Simulation summary

At the HLE17 level, a neutral Mg antisite on the Zn site in Mg3Pt4Zn (space group No. 139) (32-atom simulation cell) shows a DOS near EF (about ±0.4 eV) of 0.235 states/eV per atom.
According to r²SCAN, a K substitutional on Rb in RbCaH2F (space group No. 123) (on 1 of 6 sublattice sites) has a substitutional energy of 0.11 eV.
According to r²SCAN, an Y substitutional on Zr (next to 10 Ge) in Zr4GaGe7 (space group No. 5) (on 1 of 16 sublattice sites) has a DOS near EF (about ±0.4 eV) of 0.239 states/eV per atom.
According to HSE06, the Sr5Se4Te(001) surface (space group No. 87) (12.6 Å thick) has an average nearest-neighbor distance of 3.113 Å, a height difference between the highest and lowest nuclei in the film of 10.12 Å and a closest atom–atom distance of 3.078 Å.
At the PET-OMAD-S (machine-learned potential) level, Ca3Hg2As2P2 (space group No. 8) shows a bulk modulus B0 of 52 GPa.
According to HSE06, the In4PAs3(11-20) surface (space group No. 166) (7.9 Å thick) (remark: doubtful: it includes the strain energy of another functional's geometry) has a surface energy per unit area of 0.50 J/m^2.
According to PET-OMat-S (machine-learned potential), a neutral Ta antisite on the vanadium site in TaVAl (space group No. 74) (36 atoms per supercell, pure elements as reference) has a formation energy E_f of 0.45 eV.
According to PET-OMat-S (machine-learned potential), Sr2MoWO6 (space group No. 12) has a transverse acoustic velocity vT in polycrystalline form of 2.501 km s⁻¹ and a Debye temperature from elastic wave velocities of 351.5 K.